DFT results

DFT (PBEsol) run on PtCu (space group Pm-3m) finished: density of electronic states g(E) within roughly 0.2 eV on either side of the Fermi level = 1.250 states/eV per atom, average Fermi velocity = 2.919 10⁵ m/s
hybrid DFT (HSE06) run on Mn2CrSiS6 (space group R3, no. 146), on the lattice of Mn2CrGeS6 finished: calculated band gap Eg = 0.0 eV
r2SCAN+D3(BJ) run on β-KrF2 (space group P42/mnm), at 8 GPa finished: mh* (harmonic average over directions) = 1.462 m0
hybrid DFT (HSE06) run on Ba2InTe4 (space group P21/m, no. 11), +3% biaxial strain in the (001) plane finished: density of electronic states g(E) within roughly 0.4 eV on either side of the Fermi level = 0.060 states/eV per atom